Calculated properties

compound; system; method; remark; result
amorphous Ga-Zn mixed oxide with a molar Ga-to-Zn ratio of 1:1; "O atom (bonded to 3 Ga; 2.67 Å from the defect) at an O vacancy holding two H (charge 0; as two H on metals; the missing O was bonded to 2 Ga and 1 Zn; nearest metals Ga at 1.8 Å, Ga at 2.1 Å, Zn at 2.1 Å, Ga at 3.5 Å and Zn at 3.7 Å)"; DFT (r2SCAN); "such values missed their lab check; a learned potential made the glass"; "quadrupole coupling C_Q of ¹⁷O 4.64 MHz; field-gradient asymmetry η 0.42"
amorphous In-Zn mixed oxide with a molar In-to-Zn ratio of 1:5; "O atom (bonded to 4 Zn; 3.62 Å from the defect) at interstitial H (charge -1; as a hydroxyl; nearest metals Zn at 2.4 Å, Zn at 2.4 Å, Zn at 2.6 Å, Zn at 2.8 Å and In at 2.9 Å)"; HSE06 on r2SCAN geometries; "such values missed their lab check; a learned potential made the glass; it may ionize in a larger cell; metals trap two of the electrons, and in HSE06 such forms are almost never as stable as charge +1"; quadrupole coupling C_Q of ¹⁷O 2.38 MHz
amorphous phase of In-Ga-Zn-O with 1:3:6 cation stoichiometry; "O atom (bonded to 4 Zn; 3.19 Å from the defect) at interstitial H (charge +1; as a hydroxyl; nearest metals Ga at 2.4 Å, Zn at 2.6 Å, Zn at 2.6 Å, Ga at 2.8 Å and Zn at 3.1 Å)"; HSE06 on r2SCAN geometries; "such values missed their lab check; a learned potential made the glass; the sign means little, as η is near 1"; quadrupole coupling C_Q of ¹⁷O -1.82 MHz
amorphous Ga-Zn mixed oxide with a molar Ga-to-Zn ratio of 5:1; "O atom (bonded to 3 Ga; 3.08 Å from the defect) at interstitial H (charge +1; as a hydroxyl; nearest metals Ga at 2.5 Å, Ga at 2.5 Å, Ga at 2.8 Å, Zn at 3.1 Å and Zn at 3.3 Å)"; DFT (r2SCAN); "such values missed their lab check; a learned potential made the glass"; "quadrupole coupling C_Q of ¹⁷O 5.14 MHz; field-gradient asymmetry η 0.34"
amorphous In-Ga-Zn oxide (In:Ga:Zn = 2:1:2); "O atom (bonded to 2 In and 2 Zn; 3.79 Å from the defect) at interstitial H (charge -1; as a hydroxyl; nearest metals In at 2.6 Å, Zn at 2.6 Å, Zn at 2.6 Å, In at 2.7 Å and In at 2.8 Å)"; HSE06 on r2SCAN geometries; "such values missed their lab check; a learned potential made the glass; it may ionize in a larger cell; metals trap two of the electrons, and in HSE06 such forms are almost never as stable as charge +1"; quadrupole coupling C_Q of ¹⁷O 1.91 MHz
amorphous phase of In-Ga-Zn-O with 2:3:1 cation stoichiometry; "O atom (bonded to 2 In and 2 Ga; 2.57 Å from the defect) at interstitial H (charge -1; as a hydroxyl; nearest metals Ga at 2.3 Å, In at 2.7 Å, In at 2.8 Å, In at 3.1 Å and Ga at 3.2 Å)"; LAK on r2SCAN geometries; "such values missed their lab check; a learned potential made the glass; it may ionize in a larger cell; metals trap two of the electrons, and in HSE06 such forms are almost never as stable as charge +1"; quadrupole coupling C_Q of ¹⁷O -3.42 MHz
amorphous In-Zn mixed oxide with a molar In-to-Zn ratio of 5:1; "O atom (bonded to 3 In and 1 Zn; 1.63 Å from the defect) at an O vacancy holding two H (charge 0; as two H on metals; the missing O was bonded to 3 In; nearest metals In at 1.8 Å, In at 2.3 Å, In at 2.4 Å, In at 3.1 Å and In at 3.3 Å)"; DFT (r2SCAN); "such values missed their lab check; a learned potential made the glass"; "quadrupole coupling C_Q of ¹⁷O -2.32 MHz; field-gradient asymmetry η 0.64"
non-crystalline InGaZnO₄; "O atom (bonded to 1 Ga and 3 Zn; 3.83 Å from the defect) at an O vacancy holding one H (charge -1; as H on metal; the missing O was bonded to 2 In, 1 Ga and 1 Zn; nearest metals In at 1.8 Å, Zn at 1.9 Å, Ga at 2.3 Å, In at 2.6 Å and Zn at 3.0 Å)"; HSE06 on r2SCAN geometries; "such values missed their lab check; a learned potential made the glass; it may ionize in a larger cell; metals trap two of the electrons, and in HSE06 such forms are almost never as stable as charge +1"; quadrupole coupling C_Q of ¹⁷O 5.13 MHz